Calculated properties

[DFT-r2SCAN] AgSe (space group Fm3̄m): net spin moment = 0.00 μB per atom
[DFT-PBEsol] TiP (space group P6₃/mmc): net spin moment = 0.00 μB per atom
[DFT-r2SCAN] W7Mo2Ge (space group P-4m2): net spin moment = 0.00 μB per atom
[DFT-PBEsol] TiRe₂Os₃C₂ (space group P6̄m2): net spin moment = 0.00 μB per atom
[DFT-PBE] Ac₂Ir₅B₄ (space group Fmmm): net spin moment = 0.00 μB per atom
[DFT-r2SCAN] NaCuO2 (space group C2/m): net spin moment = 0.00 μB per atom
[DFT-r2SCAN] NdRh₂As₂ (space group P4/nmm) (remark: 4f moments left out): net spin moment = 0.00 μB per atom
[r2SCAN+rVV10] Cs₈S₁₁ (space group Pm): net spin moment = 0.00 μB per atom
[r2SCAN+rVV10] LuOs₂Si₂ (space group I4/mmm): net spin moment = 0.00 μB per atom
[DFT-r2SCAN] CoAu2O2 (space group P-3m1): net spin moment = 0.00 μB per atom
[DFT-r2SCAN] LaCuSi (space group P6₃/mmc): net spin moment = 0.00 μB per atom
[DFT-r2SCAN] Ag₃PO₄ (space group C2/c): net spin moment = 0.00 μB per atom